Calculated properties

r²SCAN predicts that the BaPd<sub>2</sub>Si<sub>2</sub>(001) surface (space group P4/mmm) has a surface energy per unit area of 0.86 J m⁻².
HSE06 gives NaAlSiTeSe2S (space group P1) a calculated direct gap E<sub>g</sub>^dir of 2.85 eV and a calculated band-gap energy (incl. SOC) of 2.84 eV.
r2SCAN+rVV10 predicts that the Bi<sub>10</sub>PdO<sub>9</sub>Br<sub>10</sub>(001) surface (space group P-4) has an E<sub>vac</sub> − E<sub>VBM</sub> of 5.97 eV.
HSE06 predicts that Cs<sub>2</sub>SnSe<sub>3</sub> (space group C2/m) has a calculated energy band gap of 2.80 eV.
r²SCAN predicts that LiAlO<sub>2</sub> (lithium aluminum oxide) (space group Pmmn) has a shear modulus of elasticity of 123 GPa and an elastic modulus of 294 GPa.
PBEsol against the same mixture relaxed again gives Mg<sub>2</sub>SnTe<sub>4</sub> (space group I-4) (compare: mixture) a formation energy with respect to competing phases (PBEsol) of 85 meV atom⁻¹.
r²SCAN gives Y<sub>2</sub>HfN<sub>3</sub> (space group P-3m1) a magnetic moment of 0.00 μB per atom.
r²SCAN gives the Ba<sub>2</sub>Sr<sub>2</sub>Zr<sub>3</sub>O<sub>8</sub>Se<sub>2</sub>(001) surface (space group I4/mmm) an E<sub>vac</sub> − E<sub>VBM</sub> of 6.14 eV.
r²SCAN gives the BeGaB<sub>3</sub>O<sub>7</sub>(110) surface (space group C222<sub>1</sub>) a surface energy per unit area of 1.21 J m⁻².
r²SCAN predicts that Ba4SnGe (space group P21/m) has a formation energy of -0.70 eV atom⁻¹.
r2SCAN+U gives CeTi<sub>2</sub>O<sub>6</sub> (space group C2/m) a compression modulus of 156 GPa.
r2SCAN+rVV10 predicts that Ca<sub>3</sub>SbAs (space group Pnma) has a calculated energy band gap of 1.41 eV.
r2SCAN+rVV10 gives SrCa<sub>2</sub>SnTe<sub>4</sub> (space group R-3m) a shear modulus of elasticity of 26 GPa and an elastic modulus of 65 GPa.
r²SCAN gives Zr4BN2 (space group Cmcm) a formation energy of -1.34 eV atom⁻¹.
r²SCAN predicts that Nb<sub>2</sub>InC (niobium indium carbide) (space group P-3m1) has a magnetic moment of 0.00 μB per atom.
r²SCAN gives the Rb<sub>2</sub>Cu<sub>2</sub>TeS(001) surface (space group P2<sub>1</sub>/m) a surface energy per unit area of 0.20 J m⁻².
r²SCAN predicts that Mn<sub>3</sub>GaN (manganese gallium nitride) (space group Cmcm) has a formation energy of -0.41 eV atom⁻¹.
r²SCAN predicts that Mo<sub>3</sub>CP (space group Cmcm) has a density of 8.60 g/cm³, an energy relative to the most stable decomposition products of 111 meV atom⁻¹, an E<sub>coh</sub> of 5.82 eV atom⁻¹ and a total density of states (TDOS) at E<sub>F</sub> of 0.65 per eV per atom.
r2SCAN+rVV10 gives TiGe<sub>2</sub>F<sub>8</sub> (space group Pc) a magnetic moment of 0.00 μB per atom.
r²SCAN predicts that Sr7Sb2O12 (space group R32) has a calculated direct gap E<sub>g</sub>^dir of 3.72 eV.
r²SCAN gives Ta<sub>4</sub>O<sub>5</sub> (space group Cmmm) a density of 12.14 g/cm³, an energy relative to the most stable decomposition products of 46 meV atom⁻¹, an E<sub>coh</sub> of 7.50 eV atom⁻¹ and a total density of states (TDOS) at E<sub>F</sub> of 0.23 per eV per atom.
r²SCAN gives the (201) surface of Pt5Ga3 (space group Cmmm) (remark: perhaps lowered by a distortion) a surface energy per unit area of 1.37 J m⁻².
r2SCAN+rVV10 gives NaPb<sub>14</sub>GdTe<sub>24</sub> (space group P1) (remark: the magnetic order is undecided) a magnetic moment of 0.17 μB per atom.
HSE06 gives ZrTi<sub>4</sub>WO<sub>13</sub> (space group C2/m) a calculated direct gap E<sub>g</sub>^dir of 3.47 eV.
r²SCAN gives NiIrSb<sub>2</sub> (space group Pnnm) an energy relative to the most stable decomposition products of 39 meV atom⁻¹.
evGW0 predicts that CaAl<sub>2</sub>C<sub>2</sub> (space group P-3m1) has a calculated energy band gap of 1.96 eV.
r²SCAN gives the Pt<sub>3</sub>InGa<sub>5</sub>(031) surface (space group Imm2) a surface energy per unit area of 0.90 J m⁻².
r²SCAN predicts that the (211) surface of NiCuZn2 (space group Fm-3m) (no spin) has an electron work function of 4.39 eV.
r²SCAN predicts that NaBiS<sub>2</sub> (sodium bismuth sulfide) (space group Ccc2) has a density of 5.14 g/cm³, an energy relative to the most stable decomposition products of 9 meV atom⁻¹ and an E<sub>coh</sub> of 3.19 eV atom⁻¹.
the study of adsorption in HSE06 (starting from r2SCAN+rVV10's structures) predicts that the (100) surface of CuBeGaSe3 (space group P21) (slab: large) has a ΔE<sub>ads</sub>(CO) at the HSE06 level of -0.54 eV.
r²SCAN gives Ti<sub>3</sub>Al<sub>2</sub>Si<sub>4</sub> (space group Amm2) a calculated energy band gap of 0.00 eV.
r²SCAN predicts that Ti6InGa (space group Fm-3m) has a compression modulus of 109 GPa.